Calculated properties

We ran optB88-vdW on rhombohedral BaPd2Au(10-10) surface (space group R-3m, rhombohedral) (4.0 Å thick) and found that its density of states within about 0.2 eV of the Fermi level is 0.538 states/eV per atom.
When Br replacing S (Br_S) (site 3 of 6) in monoclinic ordered Hg0.5Zn0.5S0.75Te0.25 (space group Pm, monoclinic) (site fraction 1/12) is calculated with BEEF-vdW, the substitution energy is 0.02 eV.
We ran PET-OMat-S (machine-learned potential) on the (100) surface of NbFeNi2 (space group I4/mmm) (9.0 Å film) and found that its surface energy is 2.31 J/m².
We ran MACE-MPA-0 (machine-learned potential) on monoclinic Rh3Ni7 (space group C2/m, monoclinic) and found that its volume is 12.1 Å³ per atom.
When a neutral missing vanadium atom (Va_V) (next to 2 Ti) in tetragonal TiV5Sn2 (space group P-4m2, tetragonal) (32 atoms per supercell) is calculated with r²SCAN, the density of states within about 0.4 eV of the Fermi level is 1.171 states/eV per atom.
We ran HSE06 on Ta replacing Hf (Ta_Hf) (site 2 of 2) in tetragonal ordered Hf0.6Ti0.4N (space group I4/mmm, tetragonal) (site fraction 1/15) and found that its density of states within about 0.4 eV of the Fermi level is 0.321 states/eV per atom.
When Pb replacing Ge (Pb_Ge) (site 1 of 5) in monoclinic Ti4GaGe7 (space group C2, monoclinic) (site fraction 1/28) is calculated with HSE06, the substitution energy is 1.64 eV.
When rhombohedral InAlTe3 (space group R3m, rhombohedral) is calculated with HSE06+D3(BJ) (remark: doubtful: it includes the strain energy of another functional's geometry), the energy of formation is -0.36 eV per atom.